Calculated properties

phosphorus in place of an tungsten atom in amorphous W2N, mean across local environments, one per site by DFT (r2SCAN) (remark: not checked against measurements; a learned potential made the glass) -> substitutional energy with respect to bulk phosphorus and bulk tungsten -0.53 eV